Simulation summary

| compound | space group | method | cell volume per atom [Å³/atom] |
|---|---|---|---|
| W<sub>2</sub>MoO<sub>9</sub> | Cmmm | PET-MAD-S 1.6 (machine-learned potential) | 15 |
| ordered MgH<sub>2</sub>Mo<sub>0.5</sub>W<sub>0.5</sub>O<sub>5</sub> | P1 | PET-OMAD-S (machine-learned potential) | 12 |